{"formula": "MgScInS4", "sg": "Imma", "xc": "r²SCAN+rVV10", "atomic volume [A^3/atom]": 22}